DFT (PBEsol) gives neutral antisite P on the Ga sublattice (P_Ga) (next to 3 As and 1 P) in Ga3P2As in #156 (24-atom simulation cell) a calculated HOMO-LUMO gap of 0.000 eV.

PBE+D3(BJ) gives a Ga-for-Sn substitution (Ga_Sn) in SnPtS2Se2 in #6 (1/4 substitution) a calculated HOMO-LUMO gap of 0.000 eV.

LDA+SOC predicts that MoCrS2Se2 in #156 has a calculated HOMO-LUMO gap of 0.000 eV.

rVV10 gives a two-dimensional crystal of GeYSbTe4 a calculated HOMO-LUMO gap of 0.000 eV.

DFT-LDA gives a neutral interstitial H atom (H_i) in ordered In0.5Ga0.5Se in #164 (32-atom simulation cell) a calculated HOMO-LUMO gap of 0.000 eV.

DFT (PBEsol) gives an As-for-Si substitution (As_Si) (11-fold site) in Fe3Al2Si3 in #2 (1/12 substitution) a calculated HOMO-LUMO gap of 0.000 eV.

revPBE+D3(BJ) gives Hg2ZnTeS2 in #8 a calculated HOMO-LUMO gap of 0.037 eV.

DFT (PBE) predicts that Ge2Si in #156 (+4.5% biaxial epitaxial strain on (0001), i.e. {111} referred to the cubic parent cell) has a calculated HOMO-LUMO gap of 0.000 eV.

HSE06 hybrid DFT gives a Cu-for-Zn substitution (Cu_Zn) in ordered Hg0.5Zn0.5Se0.5Te0.5 in #160 (1/7 substitution) a calculated HOMO-LUMO gap of 0.000 eV and a largest local spin magnetic moment μ_spin of 0.169 μ_B.

DFT (PBE) predicts that a neutral Li interstitial in beta-Sn3N4 in P63/m (28-atom cell) has a calculated HOMO-LUMO gap of 0.000 eV.

rVV10 gives ordered MoS0.5Te1.5 in #156 a calculated HOMO-LUMO gap of 0.148 eV.

r²SCAN+rVV10 predicts that a Sr-for-K substitution (Sr_K) in KPd2O3 in #166 (1/8 substitution) (remark: doubtful) has a calculated HOMO-LUMO gap of 0.090 eV.

HSE06 hybrid DFT predicts that a Te-for-Cl substitution (Te_Cl) in H4CoO2Cl2 in #12 (x_Te = 25%) has a calculated HOMO-LUMO gap of 0.000 eV, a total spin moment per cell of 5 μ_B and a largest local spin magnetic moment μ_spin of 2.627 μ_B.

SCAN gives neutral antisite Se on the Te sublattice (Se_Te) (6-fold site) in ordered Sb2Se1.5Te1.5 in #2 (30-atom simulation cell) a calculated HOMO-LUMO gap of 0.167 eV.

DFT-LDA predicts that a Sb-for-Bi substitution (Sb_Bi) (site 2 of 3) in nevskite (bismuth monoselenide) in #164 (x_Sb = 5.56%) has a calculated HOMO-LUMO gap of 0.000 eV.

DFT (PBEsol) gives an In-for-Sn substitution (In_Sn) (site 2 of 2) in SnSi2Ge3 in #1 (1/4 substitution) a calculated HOMO-LUMO gap of 0.000 eV.

DFT (PBEsol) predicts that a neutral Cu interstitial in Pb4TeSe3 in Pm-3m (32-atom cell) has a calculated HOMO-LUMO gap of 0.000 eV.

DFT (PBEsol) predicts that Mg substituting for Ga in GaBP2 in P3m1 (1 in 9) has a calculated HOMO-LUMO gap of 0.000 eV.

revTPSS predicts that Mg substituting for Si (site 9 of 11) in GeSi11 in P3m1 (1 in 44) has a calculated HOMO-LUMO gap of 0.000 eV.

DFT-LDA predicts that Pb substituting for Ge (site 2 of 3) in SiGe in P-3m1 (4.17% Pb) has a calculated HOMO-LUMO gap of 0.110 eV.

rev-vdW-DF2 predicts that a Sc-for-Hf substitution (Sc_Hf) in ordered Hf0.5Zr0.5Se2 in #164 (doped at 1 in 4, biaxially strained by +1.5% in the (0001) plane) has a calculated HOMO-LUMO gap of 0.000 eV.

DFT (PBEsol) gives a Ta-for-W substitution (Ta_W) (next to 3 Se and 3 Te) in ordered WSe0.5Te1.5 in #156 (x_Ta = 25%) (remark: doubtful: the moment doesn't fit the electron count, so bands are partly filled on this k-mesh) a calculated HOMO-LUMO gap of 0.000 eV.

HSEsol predicts that a neutral Cl vacancy (V_Cl) in Ca2AsCl in #156 ((0001) biaxial strain ε = +1.5% (indexed on the ordered crystal's axes), 36 atoms per cell) has a calculated HOMO-LUMO gap of 0.715 eV and a largest local spin magnetic moment μ_spin of 0.021 μ_B.

DFT (PBEsol) predicts that In substituting for Si (next to 4 Si) in Si5Ge3 in P-43m (10% In) has a calculated HOMO-LUMO gap of 0.000 eV.

r2SCAN meta-GGA gives a neutral In self-interstitial (In_i) in ordered CuIn0.5Ga0.5Te2 in #82 (32-atom simulation cell) a calculated HOMO-LUMO gap of 0.000 eV.

DFT (PBE) gives a Pb-for-In substitution (Pb_In) in ordered In0.5Ga0.5P0.5As0.5 in #25 (-1% biaxial strain in the (001) plane ({001} in the parent tetragonal cell), 1/8 doping) a calculated HOMO-LUMO gap of 0.000 eV.

vdW-DF-cx gives an As-for-S substitution (As_S) (next to 2 Hf and 1 Ti) in ordered Hf0.25Ti0.5Zr0.25S2 in #10 (x_As = 6.25%) a calculated HOMO-LUMO gap of 0.000 eV.

PBE+D3(BJ) predicts that Sc substituting for W (site 4 of 4) in W4S7Te in P3m1 (1 in 12) has a calculated HOMO-LUMO gap of 0.000 eV.

SCAN gives indium nitride (InN) a calculated HOMO-LUMO gap of 0.017 eV.

revPBE gives a Se-for-As substitution (Se_As) (site 4 of 4) in ordered Ga0.6Al0.4As0.8Sb0.2 in #160 (x_Se = 25%) a calculated HOMO-LUMO gap of 0.000 eV.

HSE06 hybrid DFT gives O substituting for As in InAs in P3m1 (1 in 18) a calculated HOMO-LUMO gap of 0.000 eV and a largest local spin magnetic moment μ_spin of 0.041 μ_B.

DFT (PBE) predicts that a Zn substitutional on B in BAlSb2 in P-4m2 (dopant: Zn, 25%) has a calculated HOMO-LUMO gap of 0.000 eV.